Simulation summary

formula; symmetry; case; method; remark; surface energy σ [J m⁻²]
(112̄3) Ag₃Sn₃Se₈ surface; R3̄m, no. 166; -; r2SCAN+rVV10; perhaps lowered by a distortion; 0.4
ZrFe2Si2; I4/mmm; (001) surface; DFT-r2SCAN; -; 2.2
BABF (BaAl(BO₃)F₂); P6̄2c, no. 190; (112̄4) slab; r2SCAN+rVV10; -; 1.0
(311) Nb₃Cr₃N surface; Fd3̄m, no. 227; -; r2SCAN+rVV10; -; 3.1
(112) Ti₅O₂ surface; C2/c, no. 15; -; DFT-r2SCAN; -; 2.0
(112̄0) Zr₅CuSn₃ surface; P6₃/mcm, no. 193; -; DFT-r2SCAN; -; 1.7
(001) Hf₂V₂C₃ surface; C2/m, no. 12; -; DFT-r2SCAN; -; 2.5
RbBiZnTe3; Cmcm; (010) surface; r2SCAN+rVV10; -; 0.3
(131) BaGa₂Se₄ surface; Cccm, no. 66; -; r2SCAN+rVV10; -; 0.5
(101) Mo₁₁RuSi₂₄ surface; P1, no. 1; -; DFT-r2SCAN; -; 1.8
(331) Ga₄SbAs₃ surface; P4̄3m, no. 215; -; r2SCAN+rVV10; -; 0.9
(111̄) PtSn₇W₈O₃₂ surface; C2, no. 5; -; DFT-r2SCAN; -; 0.4